HSE gives BaSe$_2$Sr$_2$Te in Cc a hole mass (harmonic mean over directions) of 0.435 m_e.